DFT results

r2SCAN with spin–orbit coupling predicts that mobile holes (h⁺) in DyIrSi3 (I4mm) (remark: The undoped crystal's own electrons and holes change the coefficient by 10 μV/K or more up to 10²¹ per cm³ at 300 K, up to 10²¹ at 600 K and up to 10²¹ at 900 K, and the second set's often at heavier doping and lower temperature too. Those values hang on the overlap, and on giving electrons and holes the same relaxation time. In the DFT code and without spin-orbit coupling, HSE06 gives these bands no gap) has a maximum S²σ/τ at 300 K of 0.26 ×10¹⁰ W/(m K² s), a maximum S²σ/τ at 600 K of 0.69 ×10¹⁰ W/(m K² s) and a maximum S²σ/τ at 900 K of 1.1 ×10¹⁰ W/(m K² s).